First-principles data

LAK on r²SCAN geometries run on amorphous InGaZnO_x (In/Ga/Zn molar ratio 3/1/2), O atom (bonded to 3 In and 1 Zn; 3.17 Å from the defect) at an O vacancy holding one H (charge +1; as H on metal; the missing O was bonded to 4 In; nearest metals In at 2.1 Å, In at 2.3 Å, In at 2.3 Å, In at 2.5 Å and Ga at 3.5 Å) (remark: such values missed their lab check; a learned potential made the glass) finished: C_Q(¹⁷O) = -1.84 MHz
r2SCAN run on Ga2O3 in the amorphous phase, Ga atom (neighbours O at 1.84, 1.98, 1.98 and 2.01 Å; H at 1.60 Å; nearest metal Ga at 2.92 Å; 1.6 Å from the defect) at an O vacancy holding two H (charge 0; as two H on metals; the missing O was bonded to 3 Ga; nearest metals Ga at 1.6 Å, Ga at 1.8 Å, Ga at 2.7 Å, Ga at 2.8 Å and Ga at 3.4 Å) (remark: not checked against measurements; a learned potential made the glass; with the core hole its sign may differ) finished: initial-state Ga 1s core-level shift (CLS) from the mean Ga binding energy in the defect-free film = 0.29 eV, ΔEB(Ga 1s, initial state) with respect to the same site in the defect-free cell = 0.21 eV